PET-MAD-S 1.6+D3(BJ) (machine-learned potential) run on GaBr₂I in P1̄, at p = 6 GPa finished: lowest optical phonon at the zone centre (negative if imaginary) = 48.66 cm⁻¹
PET-OMat-S (machine-learned potential) run on CdIn₂S₄ (cadmium indium sulfide) in P4̄2m finished: formation energy = -0.60 eV/atom
rev-vdW-DF2 run on CsKPdC2 in P3m1 finished: formation energy = 0.02 eV/atom
PBEsol run on yttrium zinc germanide (Y₄ZnGe₃) in P4/mmm finished: formation energy = -0.64 eV/atom
PBEsol run on Ba₂CuAl₇ intermetallic in P4̄m2 (remark: doubtful) finished: density of states within about 0.2 eV of the Fermi level = 0.364 states/eV per atom
PBEsol run on NbVN2 in P-6 finished: density of states within about 0.4 eV of the Fermi level = 0.205 states/eV per atom, shear modulus (Hill average) = 235.7 GPa, Young's modulus (Hill average) = 574.3 GPa, elastic constant C11 = 608.1 GPa, elastic constant C12 = 220.8 GPa, elastic constant C13 = 142.1 GPa
PET-OMat-S (machine-learned potential) run on ZrNi2Si2 in I4/mmm, -0.75% biaxial strain in the (110) plane finished: energy relative to the unstrained cell = 1.338 meV/atom, mean in-plane stress, positive in tension = -2.059 GPa
PBEsol+D3(BJ)+SOC run on wurtzite magnesium selenide (remark: without LO-TO splitting) finished: highest zone-center phonon frequency = 301 cm-1